Within vdW-DF-C09, ScGeSbS$_4$ in R3m (in the ScGeSbSe$_4$ lattice) is found to have a calculated band gap of 0.43 eV.

Ag7Al3 in C2/m (+1.5% shear strain between [001] and [010]) was studied in r2SCAN (remark: doubtful), where its density of states within about 0.2 eV of the Fermi level equals 0.229 states/eV per atom.